Simulation summary

rhombohedral Mo₃Ta₄ (R3̄m), neutral molybdenum antisite on the tantalum site (Mo_Ta) (site 2 of 2), Mo-rich case, periodic cell with 28 atoms by PET-MAD-S 1.6 (machine-learned potential) → defect formation enthalpy ΔH_f 0.13 eV
tetragonal FeNi₅Pd₂ (I4/mmm), neutral iron vacancy defect (Vac_Fe), supercell size: 32 atoms, reference: pure elements by r2SCAN → defect formation enthalpy ΔH_f 2.43 eV
Mn₃Te₈V, neutral vanadium antisite on the tellurium site (next to 3 Mn) in a sheet, supercell size: 36 atoms, reference: pure elements by r2SCAN+rVV10 (remark: doubtful: it includes the strain energy of another functional's geometry) → defect formation enthalpy ΔH_f 2.32 eV
monoclinic BiIn₂SbTe₄ (P2/m), neutral indium antisite on the bismuth site (In_Bi), supercell size: 32 atoms, reference: pure elements by PBEsol+D3(BJ) (remark: doubtful: it includes the strain energy of another functional's geometry) → defect formation enthalpy ΔH_f -0.02 eV
trigonal ordered W₀.₅Mo₀.₅S₀.₂₅Se₁.₇₅ (P3m1), neutral selenium vacancy defect (Vac_Se) (site 1 of 7), supercell size: 36 atoms, reference: pure elements by LDA (remark: doubtful: it includes the strain energy of another functional's geometry) → defect formation enthalpy ΔH_f 3.32 eV
tetragonal CaCu₄Si₃ (P4/mmm), neutral copper vacancy defect (Vac_Cu), supercell size: 32 atoms, reference: pure elements by HSE06 (remark: doubtful: it includes the strain energy of another functional's geometry) → defect formation enthalpy ΔH_f 1.43 eV
CdZn3STe3 (Pmm2), neutral Cd vacancy, 32-atom cell, from the pure elements by SevenNet-0 (machine-learned potential) → defect formation enthalpy ΔH_f 1.50 eV
YCoBN (P4/nmm), neutral Co-on-Y antisite, 32-atom cell, from the pure elements by HSE06 (remark: doubtful: it includes the strain energy of another functional's geometry) → defect formation enthalpy ΔH_f 3.49 eV
orthorhombic Cr₃V (Cmcm), neutral carbon interstitial defect (Cᵢ), V-rich case, periodic cell with 32 atoms by SevenNet-l3i5 (machine-learned potential) → defect formation enthalpy ΔH_f 0.65 eV
orthorhombic ordered TiW₀.₅Mo₀.₅Te₄ (Pmm2), neutral lithium interstitial defect (Liᵢ), supercell size: 24 atoms, reference: pure elements by optB88-vdW (remark: doubtful: it includes the strain energy of another functional's geometry) → defect formation enthalpy ΔH_f -1.04 eV
triclinic Li₂Mo₂O₁₀U (P1̄), neutral oxygen vacancy defect (Vac_O) (site 1 of 5), supercell size: 30 atoms, reference: pure elements by MS2 (remark: doubtful: it includes the strain energy of another functional's geometry) → defect formation enthalpy ΔH_f 4.97 eV
tetragonal ordered Ga₀.₂₅Al₀.₇₅As₀.₅Sb₀.₅ (P4̄m2), neutral aluminum antisite on the arsenic site (Al_As), supercell size: 32 atoms, reference: pure elements by HSE06 (remark: doubtful: it includes the strain energy of another functional's geometry) → defect formation enthalpy ΔH_f 3.81 eV
tetragonal NbTa₈ (I4/mmm), neutral oxygen interstitial defect (Oᵢ), Nb-rich case, periodic cell with 27 atoms by r2SCAN+rVV10 (remark: doubtful: it includes the strain energy of another functional's geometry) → defect formation enthalpy ΔH_f -4.41 eV
GaAl5N4P2 (P3m1), neutral Al vacancy (site 1 of 5), 36-atom cell, from the pure elements by LDA (remark: doubtful: it includes the strain energy of another functional's geometry) → defect formation enthalpy ΔH_f 4.51 eV
CuGaSi2O6 (R3), neutral O vacancy (next to 1 Cu and 2 Si), 40-atom cell, from the pure elements by MACE-MPA-0 (machine-learned potential) → defect formation enthalpy ΔH_f 4.47 eV
ScHf3Al8 (P3m1), neutral N interstitial, 36-atom cell, from the pure elements by HSE06 (remark: doubtful: it includes the strain energy of another functional's geometry) → defect formation enthalpy ΔH_f -0.72 eV
triclinic BaCu₂GeS₃Se (P1), neutral selenium vacancy defect (Vac_Se), supercell size: 32 atoms, reference: pure elements by r2SCAN+SOC (remark: doubtful: it includes the strain energy of another functional's geometry) → defect formation enthalpy ΔH_f 1.66 eV
Hf2BTe (R-3m), neutral B vacancy, 28-atom cell, from the pure elements by PBEsol → defect formation enthalpy ΔH_f 2.33 eV
TiMo3Te8 (Cm), neutral Te vacancy (site 2 of 4), 24-atom cell, from the pure elements by MACE-MPA-0 (machine-learned potential) (remark: doubtful: it includes the strain energy of another functional's geometry) → defect formation enthalpy ΔH_f 2.37 eV
tetragonal CaGeTa (P4/nmm), neutral carbon interstitial defect (Cᵢ), supercell size: 24 atoms, reference: pure elements by r2SCAN+SOC (remark: doubtful: it includes the strain energy of another functional's geometry) → defect formation enthalpy ΔH_f -0.67 eV
tetragonal ordered In₀.₃₇₅Ga₀.₃₇₅Al₀.₂₅P (P4̄), neutral aluminum vacancy defect (Vac_Al) (site 2 of 2), supercell size: 32 atoms, reference: pure elements by PBEsol → defect formation enthalpy ΔH_f 4.70 eV
rhombohedral Ca₄HfN₈Nb₃ (R3̄m), neutral niobium antisite on the calcium site (Nb_Ca) (site 1 of 2), supercell size: 32 atoms, reference: pure elements by r2SCAN → defect formation enthalpy ΔH_f 1.42 eV
hexagonal Co₆Si₄Zr (P6̄m2), neutral silicon antisite on the cobalt site (Si_Co) (12-fold site), supercell size: 33 atoms, reference: pure elements by HSE06 (remark: doubtful: it includes the strain energy of another functional's geometry) → defect formation enthalpy ΔH_f 0.55 eV
tetragonal Au₄Ca₂Ga₃Sn (P4̄m2), neutral tin antisite on the gallium site (Sn_Ga) (4-fold site), supercell size: 30 atoms, reference: pure elements by AM05 (remark: doubtful: it includes the strain energy of another functional's geometry) → defect formation enthalpy ΔH_f 0.14 eV
Sn4S3Se3Te2 (Pm), neutral Sn-on-Te antisite (site 2 of 2), 24-atom cell, from the pure elements by rVV10 (remark: doubtful: a reported test of magnetic order or of stability may not show what is said of it) → defect formation enthalpy ΔH_f -0.75 eV
monoclinic Al₂In₄N₃P₃ (Cm), neutral nitrogen vacancy defect (Vac_N) (2-fold site), supercell size: 36 atoms, reference: pure elements by r2SCAN+SOC (remark: doubtful: it includes the strain energy of another functional's geometry) → defect formation enthalpy ΔH_f 2.49 eV
hexagonal AlSb₂Y₆ (P6̄2m), neutral aluminum antisite on the antimony site (Al_Sb), supercell size: 27 atoms, reference: pure elements by HSE06 (remark: doubtful: it includes the strain energy of another functional's geometry) → defect formation enthalpy ΔH_f 2.04 eV
tetragonal SrY₃Zn₄ (P4/mmm), neutral hydrogen interstitial defect (Hᵢ), supercell size: 32 atoms, reference: pure elements by HSE06 (remark: doubtful: it includes the strain energy of another functional's geometry) → defect formation enthalpy ΔH_f -0.31 eV
Sc4CN (P2/m), neutral N vacancy, 24-atom cell, from the pure elements by r2SCAN → defect formation enthalpy ΔH_f 4.79 eV
rhombohedral ordered PbS₀.₅Se₀.₂₅Te₀.₂₅ (R3̄m), neutral lead antisite on the tellurium site (Pb_Te), supercell size: 32 atoms, reference: pure elements by HSE06 (remark: doubtful: it includes the strain energy of another functional's geometry) → defect formation enthalpy ΔH_f 2.81 eV
monoclinic S₈Zr₅ (C2/m), neutral zirconium vacancy defect (Vac_Zr) (site 3 of 3), Zr-rich case, periodic cell with 26 atoms by r2SCAN → defect formation enthalpy ΔH_f 3.32 eV
tetragonal rubidium uranate (I4/mmm), neutral interstitial rubidium (Rbᵢ), supercell size: 35 atoms, reference: pure elements by PBEsol → defect formation enthalpy ΔH_f 0.70 eV